Calculated properties

Formula, System, Theory, Remark, "Arrhenius activation energy at 250 °C, relative to the adsorbed state [eV]", log10 of the rate constant from the adsorbed state in s⁻¹ at 250 °C, Base-10 logarithm of the reverse rate coefficient in s⁻¹ at 250 °C, "log10(r_fwd / s⁻¹) per site at 250 °C, reverse reaction neglected"
amorphous SiO₂ film surface with an areal OH density of 4.1/nm², "reaction O-H* + Ru(tmm)(CO)3 → O-Ru(CO)3(tmm·H)* (Ru(tmm)(CO)3 = tricarbonyl(trimethylenemethane)ruthenium) at a full inhibitor layer of (tert-butyl)(dimethylamino)dimethylsilane (bound by SiMe2(tBu)(NMe2) + H* → SiC6H15* + C2H7N; 2.1 per nm²), less one molecule per cell,, A = 1.45 nm², P = 10 Pa", transition-state theory on HSE06-D3(BJ)//r2SCAN+rVV10, "not checked against measurements; from a constrained structure, not a true saddle; one patch of a glass that a learned potential made; the slab has a lower form; with estimated vibrations", 1.20, 0.4, 4.2, -7.5